Computed values

amorphous indium gallium zinc oxide with an atomic ratio of In:Ga:Zn = 4:2:3, O atom (neighbours Ga at 1.97 Å (which has 6 O), In at 2.10 Å (5 O), In at 2.11 Å (4 O); 3.18 Å from the defect) at an O vacancy with one H 3.1 Å away (charge 0; as H on metal; the missing O was bonded to 1 In, 1 Ga and 2 Zn; the metals nearest to the vacant site are Zn at 1.9 Å, In at 2.2 Å, In at 2.4 Å, Ga at 2.7 Å and Ga at 3.4 Å) / HSE06 on r2SCAN geometries (remark: a learned potential made the glass; it may ionize in a larger cell; this form is never the stable one in HSE06) / s-projected atomic spin population (PAW sphere): 0.008 electrons / spin-up minus spin-down p occupancy of the atom's PAW sphere: 0.050 electrons
bare, unpassivated (-111) surface of the monoclinic polymorph of ZrO$_{2}$, Cl atom (bonded to 2 Zr of the surface) of reacted PCl3 (split into Cl2P (on O and Zr) and Cl (on Zr)), at a coverage of 0.75/nm² / PBEsol ΔSCF on r2SCAN+rVV10 geometries (remark: not checked against measurements; other products may be lower) / ΔBE(Cl 2p3/2) vs. Cl bonded to P in PCl$_{3}$(g): -3.03 eV
initially clean, siloxane-terminated α-quartz SiO$_{2}$(0001) with 3.5 O/nm² replaced by Cl (2 Cl per O), reaction O(surface) + 2 HCl(g) → 2 Cl(surface) + H2O(g), lateral cell area of 1.44 nm² / RPBE//r2SCAN+rVV10 (remark: not checked against measurements; a rebuilt layer, which a real surface needn't reach) / coverage-averaged reaction energy, 0 → this coverage: -0.30 eV / interval-averaged reaction energy (coverage from 2.8/nm² to the current coverage): -0.18 eV
interstitially incorporated Mo in amorphous TeO$_{2}$, net charge +3, mean of per-cell minimum-energy sites / r²SCAN (remark: a learned potential made the glass) / Bader charge on the Mo atom: 2.44 e / total spin moment M$_{tot}$: 1 μ_B
hydroxylated hexagonal La2O3(0001), with 10.0 OH per nm², Zr atom (in C7H11NZr; bonded to N and 5 C, and to 3 O of the surface) of the adsorbed product of the step O-H* + O-Zr(C5H5)(NMe2)2* → (O)2Zr(C5H5)(NMe2)* + HNMe2 (earlier: ZrCp(NMe2)3 binds at O-H and loses NMe2 as HNMe2), coverage 0.83 per nm² / r2SCAN ΔSCF on r2SCAN+rVV10 geometries (remark: not checked against measurements; one of several forms of this termination; the surface is metastable, as it has a lower form; the product may have lower forms; a little less sure, as it converged slowly; less sure for a transition metal in a compound) / Zr 3d5/2 BE shift relative to Zr with 3 N and 5 C neighbors in free ZrCp(NMe2)3 molecules: -1.25 eV / final-state (screening) part of the Zr 3d5/2 shift (relative to Zr bonded to 3 N and 5 C in gaseous ZrCp(NMe2)3): -0.60 eV
one chlorine atom introduced into the amorphous Ir$_{45}$Ta$_{55}$ structure, one supercell, lowest-energy site, neighbors Ta 2.41, Ta 2.42, Ta 2.49, Ta 2.52, Ta 2.52, Ta 2.69 Å / r²SCAN (remark: a most stable site has a host atom moved to another place, and a lower one may have been missed; a learned potential made the glass) / Cl Bader charge: -0.99 e / rough estimate of the partial volume of chlorine: 14.7 Å3 / greatest distance moved by a host atom (one of the iridium atoms): 3.29 angstrom
amorphous Ga-Zn oxide (Ga:Zn = 2:1), O atom (bonded to 2 Ga and 1 Zn; 2.78 Å from the defect) at an O vacancy holding one H (charge +1; as H on metal; the missing O was bonded to 2 Ga and 1 Zn; nearest metals Ga at 1.7 Å, Zn at 2.0 Å, Ga at 2.5 Å, Zn at 2.9 Å and Ga at 3.1 Å) / r²SCAN (remark: such values missed their lab check; a learned potential made the glass; includes a lasting rearrangement of the glass) / ¹⁷O NMR quadrupolar coupling parameter C_Q: 5.19 MHz / EFG asymmetry parameter η: 0.43
tetragonal strontium titanium oxide (I4/mcm, tetragonal), Ir incorporated on the Ti sublattice (Ir$_\text{Ti}$), charge +2, spin 3/2, about C1 symmetry, nucleus: Ir with 6 O at 1.89 to 1.92 Å, part of the defect and with the most spin / HSE (remark: transition-metal guests' couplings missed their lab check; some of the distortion may be the host's own; the orbital term is left out, and may be large; the isotropic part lacks core polarization; in a test radical the isotropic part was over 25% off the all-electron value) / anisotropic ¹⁹³Ir hyperfine constant b (A∥ = a + 2b): 0.04 MHz